the product complex of the gas-phase protolysis W(CH3O)2F4 + CH3OH → W(CH3O)3F3 + HF, singlet by ωB97X-D3(BJ) => W-F bond length (bond that breaks during the reaction) 3.86 angstrom, tungsten-fluorine bond order from Mayer analysis for the bond that the reaction breaks 0.03, H-O bond length (bond that breaks during the reaction) 3.30 angstrom, hydrogen-oxygen bond order from Mayer analysis for the bond that the reaction breaks 0.00, W–O distance (bond formed in the reaction) 1.84 angstrom, Mayer bond order of the W–O bond formed in the reaction 1.25